DFT results

Q: What does DFT (r2SCAN) give for Pb$_2$GeGa$_5$ in P3m1?
A: The formation energy is 0.11 eV per atom.

Task: estimate the DFT-PBEsol result for InB$_2$N$_2$As in Cm.
Answer: formation energy -0.06 eV per atom